Computed values

HSE06 gives LiAcCd₂O₄ (lithium actinium cadmium oxide) [Cmcm] a theoretical least direct gap of 2.81 eV, a theoretical band gap with spin-orbit coupling of 2.74 eV and a theoretical least direct gap with spin-orbit coupling of 2.79 eV. r²SCAN+rVV10 shifted to the HSE06 gap gives Ba₄H₄ICl₃ [P4mm] an onset of direct absorption at 1 per μm of 5.11 eV, a theoretical onset above band gap of 0.97 eV, an onset of direct absorption at 10 per μm of 5.46 eV, a direct absorption at 589 nm of 0.00 per μm and an efficiency of an ideal solar cell 0.5 μm thick by direct absorption of 0.0 %. r2SCAN gives Li₄MgTeO₆ [C2] a nearest neighbours (Te–O) of 1.92 Å, a nearest neighbours (Mg–O) of 2.06 Å and a nearest neighbours (Li–O) of 2.07 Å. r2SCAN predicts that HoB₁₂H₁₂ [C2/c] has a net moment without 4f moments of 0.00 μB per formula unit. r2SCAN gives the La-Rh-Sn compound LaRhSn₂ [Cmcm] a shear modulus of 34.2 GPa, a Young's modulus of 91.2 GPa, a Poisson ratio of 0.33, a density of 8.17 g/cm³, a hydrostatic bulk modulus of 90.7 GPa and a universal anisotropy index of 1.6. r²SCAN+U predicts that cupromolybdite (Cu₃Mo₂O₉) has an energy above hull of 9 meV/atom and a density of 4.50 g/cm³. HSE06 gives BaSrMnS3 [Cmcm] a theoretical band gap of 2.77 eV. r2SCAN gives Na₄Sn₃S₈ (sodium tin sulfide) [C2/c] an electron effective mass of 0.39 electron masses. r2SCAN predicts that V₆InSi (vanadium indium silicide) [Pm3̄] has a unscreened plasma energy of free electrons of 2.16 eV, a lowest plasmon of 18.89 eV, a plasmonic quality −ε1/ε2 at 633 nm of 0.00, a sunlight absorbed by an opaque piece of 38 %, a daylight through a 10 nm film of 17 % and a mean interband ε2 from 800 to 2500 nm of 52. r2SCAN predicts that Ti₃Fe₈Si (titanium iron silicide) [R3m] has a states at the Fermi level of 0.56 per eV per atom. r²SCAN+rVV10 predicts that Cs₂Cu₂AuBr₆ (cesium copper gold bromide) [C2/m] has a states at the Fermi level of 0.20 per eV per atom. r2SCAN predicts that AlCr₂S₄ (aluminum chromium sulfide) [Fd3̄m] has a formation energy of -1.08 eV per atom. r2SCAN predicts that Y₂In₅Ge (yttrium indium germanide) [Pmmm] has an interband ε2 (3 eV) of 10 and an interband ε2 (5 eV) of 6.7. r2SCAN predicts that FeNiZn2 [P4/mmm] has a permittivity at 633 nm (ε1) of -1.5 and a permittivity at 633 nm (ε2) of 17. r2SCAN predicts that Ba₂Pd₆GeBi [C2/m] has a mean interband ε2 from 800 to 2500 nm of 24. r2SCAN gives the Zr-Au-Zn compound ZrAuZn₂ [Cmcm] a formation energy of -0.43 eV per atom.